Calculated properties

Within DFT-LDA, ordered Mg0.5Zn0.5O (P-4m2, No. 115) is found to have an elastic constant C33 of 161.0 GPa, an elastic constant C44 of 73.91 GPa, a Poisson's ratio (Hill average) of 0.360, a longitudinal speed of sound in a polycrystal of 6.772 km/s, a transverse speed of sound in a polycrystal of 3.169 km/s and an elastic Debye temperature of 472.9 K.
Within r2SCAN meta-GGA, Ca2Cu3 (P-3m1, No. 164) is found to have a density of states within about 0.2 eV of the Fermi level of 0.513 states/eV per atom, a Drude plasma energy (mean over directions) of 5.038 eV, a Drude plasma energy (in the basal plane) of 5.647 eV, a Drude plasma energy (along c) of 3.514 eV, a resistivity times mean free path, ρλ (mean over directions) of 13.61 10⁻¹⁶ Ω m² and a resistivity times mean free path, ρλ (in the basal plane) of 11.30 10⁻¹⁶ Ω m².
GaMn (P213, No. 198) was studied in AM05, where its net moment equals 1.42 μB/atom.
Within HISS, Pd2PtSn (P4/mmm, No. 123) is found to have a volume of 15.9 Å³/atom.
Within DFT (PBEsol), KNbO6Y2 (C2/m, No. 12) is found to have a lowest optical phonon at the zone centre (negative if imaginary) of 97.87 cm⁻¹, a mean electronic relative permittivity of 4.149 and a long-wavelength refractive index (mean over directions) of 2.037.
CaMn2As2 (P-3m1) (+3% biaxial strain in the (0001) plane) was studied in DFT-LDA (remark: not the ground state), where its net moment equals 1.75 μB/atom.
Within PBEsol+D3(BJ)-ATM+SOC, rutile stannic oxide (P42/mnm, No. 136) ((100) biaxial strain, ε = +0.75%) is found to have an energy relative to the unstrained cell of 1.083 meV/atom and a mean in-plane stress, positive in tension of 1.923 GPa.
AlAuS2 (I-42d, No. 122) was studied in HSE06 hybrid DFT (remark: without LO-TO splitting), where its top optical phonon equals 445 cm-1.
Within PET-OMat-S (machine-learned potential), N2SrTi (I-42d, No. 122) is found to have an energy of formation of -1.33 eV/atom.
Within DFT (PBEsol), AlFe4Ge2V (R-3m, No. 166) is found to have an energy of formation of -0.37 eV/atom.
Within MACE-MPA-0 (machine-learned potential), CuFe2Pd4Pt (Cmmm, No. 65) (8 GPa) (remark: without LO-TO splitting) is found to have a top optical phonon of 256 cm-1.
AlGa3N3Sb (P3m1, No. 156) was studied in DFT (PBEsol), where its calculated band gap equals 0.00 eV.
AlO8V2Y (I-4, No. 82) was studied in r²SCAN+D3(BJ)-ATM, where its lowest optical phonon at the zone centre (negative if imaginary) equals -173.9 cm⁻¹, its mean electronic relative permittivity equals 5.083, its long-wavelength refractive index (mean over directions) equals 2.255 and its birefringence (extraordinary less ordinary index) equals -0.142.
Ca2LaNiSr (P4/mmm, No. 123) ((100) biaxial strain, ε = -0.75%) was studied in SevenNet-l3i5 (machine-learned potential) (remark: without LO-TO splitting), where its top optical phonon equals 189 cm-1.
Within HSE06 hybrid DFT, GeMoP (P4/nmm, No. 129) is found to have a density of states within about 0.2 eV of the Fermi level of 0.636 states/eV per atom, a shear modulus (Hill average) of 54.61 GPa, a Young's modulus (Hill average) of 149.2 GPa, an elastic constant C11 of 202.7 GPa, an elastic constant C12 of 162.9 GPa and an elastic constant C13 of 163.1 GPa.
Within r2SCAN meta-GGA, AgAl3Cu2O6 (C2/m, No. 12) is found to have a mean distance from Cu to its 2 nearest neighbours of 1.906 Å and a mean distance from Ag to its 2 nearest neighbours of 2.029 Å.